Simulation summary

Task: estimate the r2SCAN+rVV10 result for EtOH adsorbed on bare bixbyite In2O3(111) (molecular adsorption, coverage 0.56 nm⁻²).
Answer: minimum O-In distance between adsorbate O and surface In 2.36 Å, closest H···O hydrogen-bonding contact from adsorbate O-H to the acceptor O 1.73 Å, largest change in O–H bond distance upon adsorption 0.040 Å and largest change in C–O bond distance upon adsorption 0.013 Å